Q: What does a dielectric-dependent hybrid + SOC give for BaZrO₃/BaSnO₃ on BaZr₀.₅Sn₀.₅O₃(001) (remark: this method failed a lab check: barrier for electrons)?
A: The electron barrier from the first layer into the second is -2.47 eV.

Task: estimate the HSE06 + SOC result for InAs/AlSb on Al₀.₈₁₂₅Ga₀.₁₈₇₅Sb(001).
Answer: electron barrier from the first layer into the second 1.46 eV, hole barrier from the first layer into the second -0.124 eV, calculated first layer's gap 0.193 eV and calculated second layer's gap 1.53 eV
In the lab, the interface of AlSb with InAs shows a conduction band offset of 1.35 eV (AlSb's edge is the higher, InAs Gamma minimum to AlSb X minima). In the lab, the interface of InAs with AlSb shows a valence band offset of 0.11 eV (AlSb's edge is the higher, 300 K).

Task: estimate the HSE06 + SOC result for Ga₀.₅In₀.₅P/In₀.₅Al₀.₅As₀.₇₅P₀.₂₅ on GaAs(001).
Answer: electron barrier from the first layer into the second 0.0411 eV, hole barrier from the first layer into the second -0.229 eV, calculated first layer's gap 1.94 eV and calculated second layer's gap 1.75 eV

Task: estimate the HSE06 + SOC result for Ga₀.₈₇₅In₀.₁₂₅As/In₀.₅Al₀.₃₇₅Ga₀.₁₂₅As on InP(001).
Answer: electron barrier from the first layer into the second 0.241 eV, hole barrier from the first layer into the second 0.337 eV, calculated first layer's gap 0.616 eV and calculated second layer's gap 1.19 eV

Task: estimate the a dielectric-dependent hybrid + SOC result for BiScO3/Ba0.5Pb0.5Zr0.5Sn0.5O3 on Ba0.5Pb0.5Zr0.5Sn0.5O3(001) (remark: this method failed a lab check: barrier for electrons).
Answer: electron barrier from the first layer into the second 0.751 eV

Task: estimate the HSE06 + SOC result for In₀.₃₁₂₅Al₀.₆₂₅Ga₀.₀₆₂₅As/GaP₀.₁₈₇₅As₀.₈₁₂₅ on GaAs(001).
Answer: electron barrier from the first layer into the second -0.132 eV, hole barrier from the first layer into the second -0.177 eV, calculated first layer's gap 1.77 eV and calculated second layer's gap 1.46 eV

Q: What does HSE06 + SOC give for Ga₀.₅In₀.₅P/In₀.₂₅Al₀.₃₇₅Ga₀.₃₇₅P on GaAs(001)?
A: The electron barrier from the first layer into the second is -0.0748 eV, the hole barrier from the first layer into the second is 0.117 eV, the calculated first layer's gap is 1.94 eV and the calculated second layer's gap is 1.98 eV.

Q: What does HSE06 + SOC give for Ga₀.₆₂₅In₀.₃₇₅As/GaP₀.₄₃₇₅As₀.₅₆₂₅ on GaAs(001)?
A: The electron barrier from the first layer into the second is 0.574 eV, the hole barrier from the first layer into the second is 0.274 eV, the calculated first layer's gap is 0.823 eV and the calculated second layer's gap is 1.67 eV.

Task: estimate the HSE06 + SOC result for In0.9375Al0.0625As0.1875Sb0.8125/In0.625Ga0.375Sb on InSb(001) (remark: a layer has next to no gap).
Answer: electron barrier from the first layer into the second 0.0607 eV, hole barrier from the first layer into the second -0.126 eV, calculated first layer's gap -0.0700 eV and calculated second layer's gap -0.135 eV

Q: What does a dielectric-dependent hybrid + SOC give for PbZr0.25Ti0.75O3/SrHf0.75Ti0.25O3 on SrHf0.75Ti0.25O3(001) (remark: this method failed a lab check: barrier for electrons)?
A: The electron barrier from the first layer into the second is 1.14 eV.

Q: What does HSE06 + SOC give for Zn0.375Cd0.625Se/Zn0.5625Cd0.4375S0.625Se0.1875Te0.1875 on InP(001)?
A: The electron barrier from the first layer into the second is 0.256 eV, the hole barrier from the first layer into the second is -0.0283 eV, the calculated first layer's gap is 1.62 eV and the calculated second layer's gap is 1.85 eV.

Q: What does HSE06 + SOC give for Zn₀.₇₅Mg₀.₂₅S₀.₅₆₂₅Te₀.₄₃₇₅/ZnSe₀.₈₁₂₅S₀.₁₈₇₅ on GaAs(001)?
A: The electron barrier from the first layer into the second is -0.227 eV, the hole barrier from the first layer into the second is 0.491 eV, the calculated first layer's gap is 2.13 eV and the calculated second layer's gap is 2.40 eV.

Task: estimate the a dielectric-dependent hybrid + SOC result for β-Ga₁.₇₅In₀.₂₅O₃/β-AlGa₀.₅In₀.₅O₃ on β-Al₀.₅In₀.₅GaO₃(2̄01).
Answer: electron barrier from the first layer into the second 0.395 eV, calculated first layer's gap 4.68 eV and calculated second layer's gap 5.11 eV

Q: What does HSE06 + SOC give for Ga₀.₈₇₅Al₀.₁₂₅As/GaAs on GaAs(001)?
A: The electron barrier from the first layer into the second is -0.0616 eV, the hole barrier from the first layer into the second is -0.0732 eV, the calculated first layer's gap is 1.44 eV and the calculated second layer's gap is 1.30 eV.

Task: estimate the HSE06 + SOC result for InP/CdTe₀.₁₂₅S₀.₈₇₅ on InP(110) (remark: this method failed a lab check: barrier for electrons).
Answer: electron barrier from the first layer into the second -0.176 eV

Q: What does HSE06 + SOC give for In0.4375Al0.5625As0.25P0.75/In0.0625Ga0.9375As0.4375P0.5625 on GaAs(001)?
A: The electron barrier from the first layer into the second is 0.0505 eV, the hole barrier from the first layer into the second is -0.429 eV, the calculated first layer's gap is 2.08 eV and the calculated second layer's gap is 1.70 eV.

Q: What does HSE06 + SOC give for Ge₀.₆₅₆₂₅Si₀.₃₄₃₇₅/Ge₀.₅₃₁₂₅Si₀.₄₆₈₇₅ on Si₀.₂₅Ge₀.₇₅(001)?
A: The electron barrier from the first layer into the second is -0.129 eV, the hole barrier from the first layer into the second is 0.0797 eV, the calculated first layer's gap is 0.886 eV and the calculated second layer's gap is 0.836 eV.

Task: estimate the HSE06 + SOC result for GaSb/Ga₀.₁₂₅In₀.₈₇₅As on GaSb(001).
Answer: electron barrier from the first layer into the second -0.881 eV, hole barrier from the first layer into the second 0.510 eV, calculated first layer's gap 0.589 eV and calculated second layer's gap 0.218 eV

Task: estimate the HSE06 + SOC result for Al₀.₄₃₇₅Ga₀.₅₆₂₅P₀.₆₈₇₅Sb₀.₃₁₂₅/GaP₀.₀₆₂₅As₀.₉₃₇₅ on GaAs(110).
Answer: electron barrier from the first layer into the second -0.165 eV, hole barrier from the first layer into the second 0.0199 eV, calculated first layer's gap 1.49 eV and calculated second layer's gap 1.35 eV

Task: estimate the a dielectric-dependent hybrid + SOC result for SrTi₀.₇₅Sn₀.₂₅O₃/KTaO₃ on SrTiO₃(001) (remark: this method failed a lab check: barrier for electrons).
Answer: electron barrier from the first layer into the second -0.192 eV

Q: What does HSE06 + SOC give for Si0.21875Ge0.78125/Si0.71875Ge0.28125 on Si0.875Sn0.125(110)?
A: The electron barrier from the first layer into the second is -0.294 eV, the hole barrier from the first layer into the second is 0.376 eV, the calculated first layer's gap is 0.875 eV and the calculated second layer's gap is 0.957 eV.

Q: What does HSE06 + SOC give for Ga0.8125Al0.1875N/In0.0625Al0.375Ga0.5625N on Ga0.8125Al0.1875N(0001)?
A: The electron barrier from the first layer into the second is 0.0326 eV, the calculated first layer's gap is 3.60 eV and the calculated second layer's gap is 3.69 eV.

Task: estimate the HSE06 + SOC result for GaP0.6875As0.3125/GaP0.875As0.125 on GaP0.875As0.125(001).
Answer: electron barrier from the first layer into the second 0.00145 eV, hole barrier from the first layer into the second 0.152 eV, calculated first layer's gap 2.00 eV and calculated second layer's gap 2.15 eV

Q: What does a dielectric-dependent hybrid + SOC give for β-Ga₁.₅In₀.₅O₃/β-Ga₂O₃ on β-In₀.₂₅Ga₁.₇₅O₃(001)?
A: The electron barrier from the first layer into the second is 0.237 eV, the calculated first layer's gap is 4.56 eV and the calculated second layer's gap is 4.80 eV.

Task: estimate the HSE06 + SOC result for Ga₀.₇₅Al₀.₂₅Sb/Al₀.₁₈₇₅Ga₀.₈₁₂₅As₀.₁₂₅Sb₀.₈₇₅ on InAs(110).
Answer: electron barrier from the first layer into the second -0.241 eV, hole barrier from the first layer into the second 0.0501 eV, calculated first layer's gap 0.908 eV and calculated second layer's gap 0.717 eV

Q: What does HSE06 + SOC give for AlSb0.375As0.625/AlSb0.1875As0.8125 on AlSb0.1875As0.8125(001)?
A: The electron barrier from the first layer into the second is -0.0801 eV, the hole barrier from the first layer into the second is 0.286 eV, the calculated first layer's gap is 1.44 eV and the calculated second layer's gap is 1.65 eV.

Task: estimate the HSE06 + SOC result for GaSb/In₀.₆₈₇₅Al₀.₃₁₂₅As₀.₅Sb₀.₅ on GaSb(001).
Answer: electron barrier from the first layer into the second -0.235 eV, hole barrier from the first layer into the second 0.320 eV, calculated first layer's gap 0.589 eV and calculated second layer's gap 0.674 eV

Task: estimate the HSE06 + SOC result for Si/Ge₀.₄₃₇₅Si₀.₅₆₂₅ on Si₀.₇₅Ge₀.₂₅(001).
Answer: electron barrier from the first layer into the second 0.307 eV, hole barrier from the first layer into the second -0.333 eV, calculated first layer's gap 0.961 eV and calculated second layer's gap 0.936 eV

Task: estimate the HSE06 + SOC result for Ge0.4375Si0.5625/Ge on Ge0.4375Si0.5625(001).
Answer: electron barrier from the first layer into the second 0.281 eV, hole barrier from the first layer into the second -0.590 eV, calculated first layer's gap 0.981 eV and calculated second layer's gap 0.672 eV

Q: What does HSE06 + SOC give for Ge/Si0.5Ge0.5 on Si0.3125Ge0.6875(001)?
A: The electron barrier from the first layer into the second is -0.279 eV, the hole barrier from the first layer into the second is 0.445 eV, the calculated first layer's gap is 0.699 eV and the calculated second layer's gap is 0.866 eV.

Task: estimate the a dielectric-dependent hybrid + SOC result for SrHfO3/La0.5Y0.5Sc0.25In0.75O3 on SrHfO3(001) (remark: this method failed a lab check: barrier for electrons).
Answer: electron barrier from the first layer into the second -0.498 eV

Task: estimate the HSE06 + SOC result for Cd₀.₅₆₂₅Zn₀.₄₃₇₅Se/Zn₀.₄₃₇₅Cd₀.₃₁₂₅Mg₀.₂₅Se on InP(001).
Answer: electron barrier from the first layer into the second 0.314 eV, hole barrier from the first layer into the second 0.173 eV, calculated first layer's gap 1.68 eV and calculated second layer's gap 2.17 eV